a-Si3N4 (4.3 NH2/nm², 4.3 NH/nm²) vs. a-SiO2 (4.1 OH/nm²), initial uptake of bis(cyclopentadienyl)dihydridomolybdenum with no inhibitor, P_prec = 10 Pa by transition-state theory on rev-vdW-DF2//r2SCAN+rVV10 (no better than guessing on published processes) (remark: this method missed its lab check on sticking probabilities; first steps on ideal surfaces, not a film's selectivity; one patch of a glass that a learned potential made; the slab has a lower form; this approach missed its lab check on selectivity; uptake on SiO2 may be too high) -> log10 of the uptake rate on Si3N4 over that on SiO2 (350 °C) -9.8